First-principles data

Crystal & Case & Theory & Atoms-in-molecules (AIM) charge of the reacting Ti atom at the transition state [e] & Atoms-in-molecules (AIM) charge of the reacting N atom at the transition state [e] & Atoms-in-molecules (AIM) charge of the reacting C atom at the transition state [e] & Atoms-in-molecules (AIM) charge of the reacting H atom at the transition state [e] \\
\hline
clean (100) surface of TiN & reaction NMe3 → C3H8N* + H* (by C-H scission, with the H going to the surface's N; NMe3 = trimethylamine), supercell area of 1.16 nm² & r²SCAN+rVV10 & 1.89 & -1.72 & -0.07 & 0.35 \\